Calculated properties

Calculations on SnS<sub>2</sub> in C2/m with HSE06+D3(BJ) yield a theoretical band gap of 2.27 eV. In experiments on SnS2 (P-3m1), the band gap is 2.28 eV (single crystal, p-type, halogen-free vapor transport, 5% excess sulfur).
Calculations on a neutral Ti vacancy (next to 6 Si, 2 Ti and 4 W) in W2TiMoSi4 in Pmm2 (32-atom cell) with BEEF-vdW yield a density of electronic states g(E) within roughly 0.4 eV on either side of the Fermi level of 0.487 states/eV per atom.
With r2SCAN, we obtain for the (001) surface of Ni2PtF8 in C2/m (4.2 Å film) (remark: not the ground state) a maximum site-projected spin moment of 1.698 Bohr magnetons.
Calculations on a neutral missing strontium atom (V<sub>Sr</sub>) in SrMoF<sub>6</sub> in Fm-3m (32-atom simulation cell, with respect to the elemental phases) with r2SCAN+rVV10 yield an E<sub>form</sub> of 6.98 eV.
With PBEsol, we obtain for a (100)-oriented HfAuN surface in I4/mmm (5.8 Å thin film) (remark: doubtful) a density of electronic states g(E) within roughly 0.2 eV on either side of the Fermi level of 0.165 states/eV per atom.
With HSE06, we obtain for Au substituting for Ru in RuSn2 in I4/mcm (1 in 8) a substitution energy E<sub>sub</sub> of 0.08 eV.
Calculations on a (010)-oriented CrAs<sub>2</sub> surface in Cmc2<sub>1</sub> (11.3 Å thin film) with rSCAN yield an electron work function of 5.01 eV.
With r2SCAN, we obtain for a (110) film of Zr2TiCu (about 11 Å thick, with Ag for the outermost Cu) an electron work function of 3.99 eV.
Calculations on a (10-10)-oriented Y<sub>3</sub>PtPd<sub>2</sub>Sn<sub>3</sub> surface in P-62m (12.9 Å thin film) with PBEsol yield a density of electronic states g(E) within roughly 0.2 eV on either side of the Fermi level of 0.577 states/eV per atom.
Calculations on Cs<sub>6</sub>AgAuO<sub>2</sub> in P-6m2 with HSE06 yield a theoretical band gap of 2.30 eV.
Calculations on a (110)-oriented Hf<sub>2</sub>ZrTaSi<sub>2</sub> surface in Fmm2 (4.5 Å thin film) with r2SCAN yield an average nearest-neighbor distance ⟨d<sub>NN</sub>⟩ of 2.681 Å, a slab thickness between the outermost nuclei of 2.861 Å and a smallest interatomic separation of 2.643 Å.
Calculations on V<sub>10</sub>Mo in C2/m with PBEsol yield a lowest optical phonon frequency at Γ (imaginary shown as negative) of 147.1 cm-1.